Simulation summary

TiRuGe (space group Ima2), electron transport / HSE06 with spin–orbit coupling / S at carrier concentration 1e+18 cm⁻³ and T = 900 K -3 μV/K / S at carrier concentration 1e+19 cm⁻³ and T = 900 K -3 μV/K / S at carrier concentration 1e+20 cm⁻³ and T = 900 K -4 μV/K / S at carrier concentration 1e+21 cm⁻³ and T = 900 K -12 μV/K
BaMgPF (space group P4/nmm), electron transport / r²SCAN with spin–orbit coupling / S at carrier concentration 1e+18 cm⁻³ and T = 900 K -570 μV/K / S at carrier concentration 1e+19 cm⁻³ and T = 900 K -374 μV/K / S at carrier concentration 1e+20 cm⁻³ and T = 900 K -190 μV/K / S at carrier concentration 1e+21 cm⁻³ and T = 900 K -73 μV/K
willemite (Zn₂SiO₄), electron transport / r²SCAN with spin–orbit coupling / S at carrier concentration 1e+18 cm⁻³ and T = 900 K -516 μV/K / S at carrier concentration 1e+19 cm⁻³ and T = 900 K -319 μV/K / S at carrier concentration 1e+20 cm⁻³ and T = 900 K -141 μV/K
Ge2Sb2Te5 (space group Cm), electrons / HSE06 with spin–orbit coupling / S at carrier concentration 1e+18 cm⁻³ and T = 900 K -41 μV/K / S at carrier concentration 1e+19 cm⁻³ and T = 900 K -46 μV/K / S at carrier concentration 1e+20 cm⁻³ and T = 900 K -80 μV/K / S at carrier concentration 1e+21 cm⁻³ and T = 900 K -56 μV/K
antifluorite Mg₂Si, electron transport / r²SCAN with spin–orbit coupling (remark: The undoped crystal's own electrons and holes change the coefficient by 10 μV/K or more up to 10¹⁹ per cm³ at 600 K and up to 10¹⁹ at 900 K, and the second set's often at heavier doping and lower temperature too. Those values hang on the gap, and on giving electrons and holes the same relaxation time. r2SCAN usually makes a gap too narrow. HSE06 gives these bands a gap of 0.55 eV) / S at carrier concentration 1e+18 cm⁻³ and T = 900 K -44 μV/K / S at carrier concentration 1e+19 cm⁻³ and T = 900 K -190 μV/K / S at carrier concentration 1e+20 cm⁻³ and T = 900 K -236 μV/K / S at carrier concentration 1e+21 cm⁻³ and T = 900 K -112 μV/K
Ge₇Si₂₅ (space group P1), electron transport / HSE06 with spin–orbit coupling / S at carrier concentration 1e+18 cm⁻³ and T = 900 K -614 μV/K / S at carrier concentration 1e+19 cm⁻³ and T = 900 K -447 μV/K / S at carrier concentration 1e+20 cm⁻³ and T = 900 K -255 μV/K / S at carrier concentration 1e+21 cm⁻³ and T = 900 K -98 μV/K
AgHgVO4 (space group C2), electrons / HSE06 with spin–orbit coupling / S at carrier concentration 1e+18 cm⁻³ and T = 900 K -698 μV/K / S at carrier concentration 1e+19 cm⁻³ and T = 900 K -500 μV/K / S at carrier concentration 1e+20 cm⁻³ and T = 900 K -305 μV/K / S at carrier concentration 1e+21 cm⁻³ and T = 900 K -134 μV/K
hexagonal BiPO₄ (space group P3₁21), electron transport / HSE06 with spin–orbit coupling / S at carrier concentration 1e+18 cm⁻³ and T = 900 K -747 μV/K / S at carrier concentration 1e+19 cm⁻³ and T = 900 K -549 μV/K / S at carrier concentration 1e+20 cm⁻³ and T = 900 K -351 μV/K / S at carrier concentration 1e+21 cm⁻³ and T = 900 K -157 μV/K
cubic struvite analogue CsMgAsO₄·6H₂O, hole carriers / HSE06 with spin–orbit coupling (remark: The holes are so heavy that they may hop rather than move in bands, which the calculation assumes) / S at carrier concentration 1e+18 cm⁻³ and T = 900 K 841 μV/K / S at carrier concentration 1e+19 cm⁻³ and T = 900 K 642 μV/K / S at carrier concentration 1e+20 cm⁻³ and T = 900 K 444 μV/K / S at carrier concentration 1e+21 cm⁻³ and T = 900 K 243 μV/K
Mg(IO₃)₂ (space group P2₁), hole carriers / r²SCAN with spin–orbit coupling (remark: The holes are so heavy that they may hop rather than move in bands, which the calculation assumes) / S at carrier concentration 1e+18 cm⁻³ and T = 900 K 860 μV/K / S at carrier concentration 1e+19 cm⁻³ and T = 900 K 662 μV/K / S at carrier concentration 1e+20 cm⁻³ and T = 900 K 464 μV/K / S at carrier concentration 1e+21 cm⁻³ and T = 900 K 267 μV/K
ScCl₃ (space group R3̄), electron transport / r²SCAN with spin–orbit coupling (remark: The electrons are so heavy that they may hop rather than move in bands, which the calculation assumes) / S at carrier concentration 1e+18 cm⁻³ and T = 900 K -863 μV/K / S at carrier concentration 1e+19 cm⁻³ and T = 900 K -664 μV/K / S at carrier concentration 1e+20 cm⁻³ and T = 900 K -466 μV/K / S at carrier concentration 1e+21 cm⁻³ and T = 900 K -265 μV/K
Ca₂Bi₂O₇ (space group Imma), electron transport / HSE06 with spin–orbit coupling / S at carrier concentration 1e+18 cm⁻³ and T = 900 K -484 μV/K / S at carrier concentration 1e+19 cm⁻³ and T = 900 K -289 μV/K / S at carrier concentration 1e+20 cm⁻³ and T = 900 K -119 μV/K
Mg₂TaN₃ (space group Cmc2₁), electron transport / r²SCAN with spin–orbit coupling / S at carrier concentration 1e+18 cm⁻³ and T = 900 K -710 μV/K / S at carrier concentration 1e+19 cm⁻³ and T = 900 K -512 μV/K / S at carrier concentration 1e+20 cm⁻³ and T = 900 K -317 μV/K / S at carrier concentration 1e+21 cm⁻³ and T = 900 K -142 μV/K
Cu₂HgGeTeS₃ (space group Cm), electron transport / HSE06 with spin–orbit coupling / S at carrier concentration 1e+18 cm⁻³ and T = 900 K -408 μV/K / S at carrier concentration 1e+19 cm⁻³ and T = 900 K -250 μV/K / S at carrier concentration 1e+20 cm⁻³ and T = 900 K -123 μV/K
Ba₃In₄O₉ (space group R32), electron transport / r²SCAN with spin–orbit coupling / S at carrier concentration 1e+18 cm⁻³ and T = 900 K -474 μV/K / S at carrier concentration 1e+19 cm⁻³ and T = 900 K -279 μV/K / S at carrier concentration 1e+20 cm⁻³ and T = 900 K -112 μV/K
BaZn2P2 (space group I4/mmm), holes / r²SCAN with spin–orbit coupling (remark: The undoped crystal's own electrons and holes change the coefficient by 10 μV/K or more up to 10¹⁸ per cm³ at 300 K, up to 10¹⁹ at 600 K and up to 10²⁰ at 900 K, and the second set's often at heavier doping and lower temperature too. Those values, of which some even have their sign reversed, hang on the gap, and on giving electrons and holes the same relaxation time. r2SCAN usually makes a gap too narrow. HSE06 gives these bands a gap of 0.53 eV) / S at carrier concentration 1e+18 cm⁻³ and T = 900 K -45 μV/K / S at carrier concentration 1e+19 cm⁻³ and T = 900 K 7 μV/K / S at carrier concentration 1e+20 cm⁻³ and T = 900 K 208 μV/K / S at carrier concentration 1e+21 cm⁻³ and T = 900 K 145 μV/K
Ba₄ZrTi₃O₁₂ (space group R3̄m), hole carriers / HSE06 with spin–orbit coupling / S at carrier concentration 1e+18 cm⁻³ and T = 900 K 793 μV/K / S at carrier concentration 1e+19 cm⁻³ and T = 900 K 594 μV/K / S at carrier concentration 1e+20 cm⁻³ and T = 900 K 397 μV/K / S at carrier concentration 1e+21 cm⁻³ and T = 900 K 208 μV/K
SrSi₇N₁₀ (space group Pc), hole carriers / HSE06 with spin–orbit coupling / S at carrier concentration 1e+18 cm⁻³ and T = 900 K 766 μV/K / S at carrier concentration 1e+19 cm⁻³ and T = 900 K 568 μV/K / S at carrier concentration 1e+20 cm⁻³ and T = 900 K 370 μV/K / S at carrier concentration 1e+21 cm⁻³ and T = 900 K 177 μV/K
BaTeS₂ (space group Imm2), electron transport / HSE06 with spin–orbit coupling / S at carrier concentration 1e+18 cm⁻³ and T = 900 K -718 μV/K / S at carrier concentration 1e+19 cm⁻³ and T = 900 K -520 μV/K / S at carrier concentration 1e+20 cm⁻³ and T = 900 K -325 μV/K / S at carrier concentration 1e+21 cm⁻³ and T = 900 K -151 μV/K
TeSe3O (space group P1), electrons / r²SCAN with spin–orbit coupling / S at carrier concentration 1e+18 cm⁻³ and T = 900 K -741 μV/K / S at carrier concentration 1e+19 cm⁻³ and T = 900 K -548 μV/K / S at carrier concentration 1e+20 cm⁻³ and T = 900 K -349 μV/K / S at carrier concentration 1e+21 cm⁻³ and T = 900 K -148 μV/K
Ca₄Sb₂S (space group I4̄2d), hole carriers / HSE06 with spin–orbit coupling / S at carrier concentration 1e+18 cm⁻³ and T = 900 K 577 μV/K / S at carrier concentration 1e+19 cm⁻³ and T = 900 K 381 μV/K / S at carrier concentration 1e+20 cm⁻³ and T = 900 K 205 μV/K / S at carrier concentration 1e+21 cm⁻³ and T = 900 K 73 μV/K
YBS₃ (space group P2₁/c), hole carriers / r²SCAN with spin–orbit coupling / S at carrier concentration 1e+18 cm⁻³ and T = 900 K 753 μV/K / S at carrier concentration 1e+19 cm⁻³ and T = 900 K 555 μV/K / S at carrier concentration 1e+20 cm⁻³ and T = 900 K 357 μV/K / S at carrier concentration 1e+21 cm⁻³ and T = 900 K 167 μV/K
Ba₂YAuO₆ (space group Fm3̄m), hole carriers / r²SCAN with spin–orbit coupling / S at carrier concentration 1e+18 cm⁻³ and T = 900 K 848 μV/K / S at carrier concentration 1e+19 cm⁻³ and T = 900 K 650 μV/K / S at carrier concentration 1e+20 cm⁻³ and T = 900 K 452 μV/K / S at carrier concentration 1e+21 cm⁻³ and T = 900 K 256 μV/K
Ir₃Ge₇ (space group Im3̄m), hole carriers / HSE06 with spin–orbit coupling / S at carrier concentration 1e+18 cm⁻³ and T = 900 K 43 μV/K / S at carrier concentration 1e+19 cm⁻³ and T = 900 K 44 μV/K / S at carrier concentration 1e+20 cm⁻³ and T = 900 K 52 μV/K / S at carrier concentration 1e+21 cm⁻³ and T = 900 K 60 μV/K